Calculated properties

Task: estimate the DD-r²SCAN result for a complex of P replacing Si and B replacing Si (P(Si)–B(Si)) in alpha-quartz silicon(IV) oxide (N↑ − N↓ equivalent to 1 μB at q = +1 and 0 μB at q = 0, higher-lying local minimum at q = 0) (remark: such values missed their lab check).
Answer: vertical transition energy for radiative electron capture, initial charge state +1 4.82 eV, vertical optical transition energy for electron ionization at q = 0 9.75 eV, vertical PL energy, valence band hole captured by the defect at q = 0 0.83 eV and vertical absorption energy for exciting a valence band electron to the defect at charge +1 5.77 eV

Q: What does ωB97M-V/SMD//B3LYP-D4 give for TS1 for H3O⁺ acid hydrolysis of the Si-O bond in Si(OH)F2-OSiH3, a SiO2 cluster model, in water (1 further explicit water, etchant at 1 mol/L, associative path; at this point: Si-O forms)?
A: The bond order (Wiberg) of the Si–O linkage to the departing fragment is 0.75, the IAO partial charge of the central Si is 2.04 e, the intrinsic atomic orbital (IAO) charge of the departing oxygen is -1.02 e and the Wiberg bond index (WBI) for the incipient Si–O bond is 0.22.

Task: estimate the HSE result for a Si vacancy near the Si2N2O/Si(001) interface (3.5 Å deep on the Si side of interface 1, 4 Si bonds at the site) (remark: one site in one model; a nearby site is lower; a lower state of another sort isn't counted; a broken-symmetry spin state; this method missed its lab check).
Answer: thermodynamic transition level ε(0/-1) relative to the Si valence band maximum 0.75 eV, trap level depth Ec − Et for the 0/-1 transition, relative to Ec of silicon 0.37 eV, thermodynamic transition level ε(0/-1) relative to the valence band maximum of amorphous Si2N2O 2.24 eV, CTL (0/-1) depth below the a-Si2N2O CBM 2.76 eV, thermodynamic transition level ε(-1/-2) relative to the Si valence band maximum 1.10 eV and trap level depth Ec − Et for the -1/-2 transition, relative to Ec of silicon 0.02 eV

Task: estimate the r²SCAN+rVV10 result for the reaction Cu* + Cl* + CF3COOH(g) → Cu(CF3COO)* + HCl(g) at a top Cu atom (originally bonded to 3 Cl) on (110) CuCl surface (1.60 nm² slab cell) (remark: not checked against measurements; the whole slab distorted, so it may not be the real surface).
Answer: ligand uptake energy (negative = exothermic) 0.46 eV

Task: estimate the LAK on r²SCAN geometries result for a Ga atom (bonded to 4 O at 1.85 to 1.89 Å) in amorphous InGaO_x (In/Ga = 1/5) (quenched, defect-free, sample ID 5) (remark: such values missed their lab check; a learned potential made the glass).
Answer: ⁷¹Ga quadrupole coupling constant (C_Q) 13.3 MHz

Q: What does B2GP-PLYP-D3(BJ)//ωB97X-D3(BJ) give for the gas-phase dissociative ionization e⁻ + Nb(iPr)Cl4 → NbCl4 + iPr⁺ + 2 e⁻ (remark: not checked against measurements)?
A: The reaction threshold energy from thermochemistry at 0 K is 8.91 eV.

Task: estimate the HSE06 (partly with r²SCAN force constants) + T-matrix and Boltzmann transport result for Sn replacing C (Sn(C)) in 3C-carborundum (charge state +2, 2 unpaired electrons, free-carrier scattering neglected) (remark: the same calculation in r2SCAN missed its lab check on dopants that give free carriers; the defect's scattering is probably a little low; leaves out scattering by the defect's spin or reorientation; may not be converged in the phonon mesh; rough, as it's largely extrapolated to long waves; rough, as its electronic state depends on the k-points).
Answer: lattice thermal conductivity at 300 K for a defect concentration of 1 × 10²¹ cm⁻³ 46.1 W/(m·K)

Q: What does r²SCAN give for a self-supporting film (orientation (110), thickness 2.95 nm) of tungsten silicide (WSi2) in I4/mmm (13 atomic layers thick, [1-1-1] transport direction, T = 300 K) (remark: not checked against measurements)?
A: The Sharvin conductance per unit width with EF shifted by -0.2 eV is 10.6 G₀/nm, the Sharvin conductance per unit width with EF shifted by -0.1 eV is 8.82 G₀/nm, the Sharvin conductance per unit width with EF shifted by +0.1 eV is 8.81 G₀/nm and the Sharvin conductance per unit width with EF shifted by +0.2 eV is 8.96 G₀/nm.